{"compound": "Mg3Ni3MnO8", "space_group": "#166", "system": "neutral v_Ni, Ni-rich", "method": "r2SCAN+U", "formation energy [eV]": 4.49}
{"compound": "chalcopyrite lithium indium telluride", "space_group": "#122", "system": "neutral v_In, In-rich", "method": "r²SCAN", "formation energy [eV]": 3.45}
{"compound": "stannite-type Cu2ZnSiTe4", "system": "neutral v_Te, Te-rich", "method": "r2SCAN+rVV10", "formation energy [eV]": 2.70}
{"compound": "K2ZrSi3O9", "space_group": "#176", "system": "neutral v_O, O-rich", "method": "HSE", "formation energy [eV]": 5.69}
{"compound": "vanadium sesquioxide", "space_group": "#15", "system": "neutral Va_O, O-rich", "method": "r²SCAN", "formation energy [eV]": 5.61}
{"compound": "Al6C3N2", "space_group": "#166", "system": "neutral v_Al, Al-rich", "method": "r²SCAN", "formation energy [eV]": 4.76}
{"compound": "Ba4Sb2O", "space_group": "#107", "system": "neutral v_Ba, Ba-rich", "method": "r2SCAN+rVV10", "formation energy [eV]": 3.36}
{"compound": "Cd4ZnTe5", "space_group": "I-4", "system": "neutral Te vacancy, Te-rich", "method": "r2SCAN+rVV10", "formation energy [eV]": 2.69}
{"compound": "BaY4Si5O17", "space_group": "P21/m", "system": "neutral O vacancy, O-rich", "method": "r²SCAN", "formation energy [eV]": 5.81}
{"compound": "BaGa2Se4", "space_group": "Cccm", "system": "neutral Ga vacancy, Ga-rich", "method": "r²SCAN", "formation energy [eV]": 4.35}
{"compound": "barium tellurite", "space_group": "#11", "system": "neutral v_O, O-rich", "method": "r²SCAN", "formation energy [eV]": 2.97}
{"compound": "Ag4TeO5", "space_group": "C2/c", "system": "neutral Ag vacancy, Ag-rich", "method": "r²SCAN", "formation energy [eV]": 0.75}
{"compound": "Bi2MgSnO6", "space_group": "P21/c", "system": "neutral Bi vacancy, Bi-rich", "method": "r²SCAN", "formation energy [eV]": 5.09}
{"compound": "Sr2Si5N8", "space_group": "Pmn21", "system": "neutral N vacancy, N-rich", "method": "r²SCAN", "formation energy [eV]": 4.65}
{"compound": "K3NaW2O8", "space_group": "#15", "system": "neutral v_O, O-rich", "method": "r²SCAN", "formation energy [eV]": 5.11}
{"compound": "Hf2Ti3C4", "space_group": "#12", "system": "neutral v_C, C-rich", "method": "r²SCAN", "formation energy [eV]": 2.09}